First-principles data

compound; symmetry; functional; E_form [eV per atom]
LiMg3Sn2; Pn-3m; DFT-PBE; -0.2